HISS run on C on O's site with added H near the interface of amorphous SiO2 on amorphous InGaZnO4 (model 2), 3.7 Å into the amorphous InGaZnO4 from interface 1 (remark: one site in one model; one charge is only metastable; the glass itself may hold the carrier; the passivant doesn't stay bonded at the defect; includes a wider rearrangement of the stack; an unsure charge correction; its depth differs with its charge; the same calculation in HSE06 missed its lab check) finished: E(+7/+5) − EV, with EV of amorphous InGaZnO4 = 3.56 eV
HISS run on single oxygen vacancy flanked by 2 N that substitute for 2 O, near the interface of amorphous Al2O3 on amorphous InGaZnO4, 5.1 Å into the amorphous Al2O3 from interface 1 (remark: one site in one model; a metastable level in HSE06; the defect moves or rebonds away from this site; includes a wider rearrangement of the stack; an unsure charge correction; the same calculation in HSE06 missed its lab check) finished: E(+5/+4) − EV, with EV of amorphous InGaZnO4 = 3.20 eV